First-principles data

1. InSc2AlN4 (I-4m2, no. 119): rSCAN atomic volume 11.0 Å³/atom
2. Al3GaAs4 (P-43m, no. 215), -2.25% biaxial strain in the (111) plane: GFN1-xTB (tight binding) atomic volume 21.6 Å³/atom
3. CdZnSeTe (Pm, no. 6), -2% biaxial strain in the (001) plane: PBE atomic volume 28.9 Å³/atom
4. GeC (P63/mmc), at 0.5 GPa: r²SCAN+D3(BJ) atomic volume 15.9 Å³/atom